Task: estimate the GGA-PBEsol result for rhombohedral scandium aluminum nitride (ScAlN$_{2}$) [R$\bar{3}$m] (at 8 GPa) (remark: without LO-TO splitting).
Answer: top zone-centre optical mode 708 cm-1

Task: estimate the HSE06 hybrid DFT result for CsCl-type InPd (+2% biaxial strain in the (111) plane).
Answer: frequency of the lowest Γ-point optical mode (negative values denote imaginary frequencies) 117.9 cm-1

Q: What does WC give for orthorhombic barium magnesium germanide (BaMg$_{2}$Ge$_{2}$) [Fmmm]?
A: The density of states within about 0.4 eV of the Fermi energy is 0.359 states/eV per atom.

Q: What does PET-MAD-S 1.6+D3(BJ) (machine-learned potential) give for KLiAgVTe4 [I-4] (remark: without LO-TO splitting)?
A: The top zone-centre optical mode is 312 cm-1.